First-principles data

crystal & symmetry & system & functional & remark & result & measured \\
\hline
Ti$_{3}$Ni$_{2}$Zn$_{3}$ & P-62m, #189 & - & r2SCAN & - & real part of the dielectric function at 633 nm -3.2; absorptive part ε$_{2}$ of the complex permittivity for 633 nm light 23 & - \\
La$_{6}$AuZn$_{2}$ & Fmmm, #69 & - & r2SCAN & - & total magnetic moment per atom 0.37 μB/atom & - \\
La$_{2}$Ni$_{3}$PdGe$_{4}$ & P-4m2, #115 & - & r2SCAN & - & main component V$_{zz}$ of the EFG tensor at La 2.89 ×10²¹ V/m²; η$_{Q}$(La) 0.07; unsigned quadrupole coupling constant (QCC) of La 14.4 MHz; highest ν$_{NQR}$(La) 3.08 MHz; main component V$_{zz}$ of the EFG tensor at Pd 2.30 ×10²¹ V/m²; η$_{Q}$(Pd) 0.00 & - \\
La3Zn8Ga3 & C2/m & - & r2SCAN & - & shear elastic modulus 39.7 GPa; Young modulus 101 GPa; Poisson's ratio ν 0.27; ρ$_{calc}$ 6.96 g/cm³; inverse volume compressibility 71.2 GPa; elastic anisotropy (universal index) 1.3 & - \\
Sr$_{6}$CaSn$_{3}$N$_{2}$ & Cmmm, #65 & - & r2SCAN & - & ε$_{2}$ at 3 eV excluding the intraband (Drude) term 13; ε$_{2}$ at 5 eV excluding the intraband (Drude) term 4.7 & - \\
RbNa$_{2}$AcBr$_{6}$ & R3, #146 & - & r2SCAN+rVV10 & - & n-type DOS effective mass 0.37 m_0; effective density of states in the conduction band at room temperature 5.7e+18 cm^-3; CB1–CB2 separation 0.53 eV; valence-band hole effective mass 8.6 m_0; hole DOS effective mass 15 m_0; effective DOS N$_{v}$ (T = 300 K) 1.5e+21 cm^-3 & - \\
Ba$_{2}$AgZn$_{7}$ & P-4m2, #115 & - & r2SCAN & - & ΔH$_{f}$ -0.19 eV atom⁻¹ & - \\
TiZnAl & Imma, #74 & - & r2SCAN & - & mean Ti spin magnetic moment including the spin polarization it induces 0.83 Bohr magnetons & - \\
Rh$_{3}$B$_{2}$ & Fdd2, #43 & - & r2SCAN & - & intensity reflection coefficient at 450 nm 47 %; intensity reflection coefficient at 550 nm 50 %; intensity reflection coefficient at 633 nm 55 %; intensity reflection coefficient at 650 nm 56 % & - \\
Ba$_{2}$SrUO$_{6}$ & P2$_{1}$/c, #14 & - & r2SCAN shifted to the HSE06 gap & - & long-wavelength index of refraction 1.93; clamped-ion dielectric permittivity ε(∞) 3.71; real part of the complex refractive index at 589 nm 1.96; long-wavelength birefringence 0.017; Δn(589 nm) 0.018; Abbe number 36 & - \\
TlPbPS$_{4}$ & Pnma, #62 & - & r2SCAN+rVV10 & - & 6s orbital population per Tl atom (occupied states) 1.9; band center ε_6s − E$_{VBM}$ of occupied Tl states -3.68 eV; 6p orbital population per Tl atom (occupied states) 0.9; 6s orbital population per Pb atom (occupied states) 2.0; band center ε_6s − E$_{VBM}$ of occupied Pb states -6.55 eV; 6p orbital population per Pb atom (occupied states) 1.4 & - \\
CoSeO3·2H2O & P21/c & - & r2SCAN+U & - & ΔH$_{f}$ -1.11 eV atom⁻¹ & formation enthalpy = -1115.6 kJ/mol for CoSeO3(H2O)2 (single crystal, 298.15 K, solution calorimetry) \\
C$_{16}$H$_{16}$N$_{4}$O$_{4}$ & P-1, #2 & - & r2SCAN+rVV10 shifted to the HSE06 gap & - & long-wavelength index of refraction 1.85; clamped-ion dielectric permittivity ε(∞) 3.41; real part of the complex refractive index at 589 nm 1.91; long-wavelength birefringence 0.481; Δn(589 nm) 0.549; Abbe number 18 & - \\
Sc$_{2}$CoAu & P4/mmm, #123 & - & r2SCAN & - & plasma energy 4.79 eV; rms electron group velocity at E$_{F}$ 5.83 ×10⁵ m/s; ρλ 13.4 ×10⁻¹⁶ Ω m²; lowest plasma frequency ω$_{p}$ 4.52 eV; largest intraband plasma frequency 5.27 eV; resistivity scaling figure of merit ρλ for the best axis 10.8 ×10⁻¹⁶ Ω m² & - \\
La$_{2}$(SeO$_{3}$)$_{3}$ & Pnma, #62 & - & r2SCAN & - & 5d orbital population per La atom (occupied states) 1.1; band center ε_5d − E$_{VBM}$ of occupied La states -3.31 eV; 4f orbital population per La atom (occupied states) 0.2; band center ε_4f − E$_{VBM}$ of occupied La states -2.27 eV; 4p orbital population per Se atom (occupied states) 2.1; band center ε_4p − E$_{VBM}$ of occupied Se states -4.84 eV & - \\
Rb3Ho(PO4)2 & P-3m1 & - & r2SCAN & 4f levels left out & calculated energy gap 5.55 eV & - \\
LiHfPd$_{6}$ & P4/mmm, #123 & - & r2SCAN & - & intensity reflection coefficient at 450 nm 60 %; intensity reflection coefficient at 550 nm 56 %; intensity reflection coefficient at 633 nm 49 %; intensity reflection coefficient at 650 nm 48 % & - \\
RbCaIrH$_{6}$ & F-43m, #216 & - & r2SCAN & - & V/N 12.8 Å^3/atom & - \\
HfCrMn & Pm, #6 & - & r2SCAN & - & Hf 5d partial density of states at the Fermi level per eV per Hf atom 0.64; Cr 3d partial density of states at the Fermi level per eV per Cr atom 0.57; Mn 3d partial density of states at the Fermi level per eV per Mn atom 0.39 & - \\
Ba$_{3}$Ta$_{2}$S$_{8}$ & R-3m, #166 & - & r2SCAN+rVV10 & - & 5p orbital population per Ba atom (occupied states) 6.0; band center ε_5p − E$_{VBM}$ of occupied Ba states -12.35 eV; 5d orbital population per Ta atom (occupied states) 3.7; 3p orbital population per S atom (occupied states) 4.9; band center ε_3p − E$_{VBM}$ of occupied S states -1.91 eV & - \\
K$_{4}$MnS$_{4}$ & P4$_{2}$/nmc, #137 & - & r2SCAN+rVV10 & - & first-neighbor distance r(Mn–S) 2.19 angstrom; first-neighbor distance r(K–S) 3.20 angstrom & - \\
AcAmB12 & P4/mmm & - & r2SCAN & - & shortest B–B distance 1.66 angstrom; first-neighbor distance r(Am–B) 3.05 angstrom; first-neighbor distance r(Ac–B) 3.07 angstrom & - \\
Sn4AsTe2Se & P2/m & 119Sn Mössbauer spectrum & r2SCAN+rVV10 & - & average isomer shift relative to CaSnO$_{3}$ or SnO$_{2}$ 3.23 mm/s & - \\
Ca$_{2}$AgAu$_{7}$ & P-4m2, #115 & - & r2SCAN & - & Fermi-level density of states g(E$_{F}$) in the presence of SOC 0.42 per eV per atom & - \\